First-principles data

HSE06 gives NaF<sub>2</sub>H in #194 a calculated smallest direct gap of 9.235 eV.
r²SCAN0+SOC predicts that α-antimony(III) telluride (-1.6% uniaxial strain along [1-100]) has a calculated smallest direct gap of 0.508 eV.
HSE06+D3(BJ) gives Hf<sub>2</sub>TiSe<sub>6</sub> in #148 (-1.5% biaxial strain in the (0001) plane) a calculated smallest direct gap of 1.230 eV, an energy relative to the unstrained cell of 5.162 meV/atom and a mean in-plane stress, positive in tension of -2.493 GPa.
LDA predicts that PbTe (lead telluride) in #194 has a calculated smallest direct gap of 0.838 eV. Experiment gives PbTe (rocksalt, Fm-3m) a smallest direct gap of 0.32 eV (300 K, direct).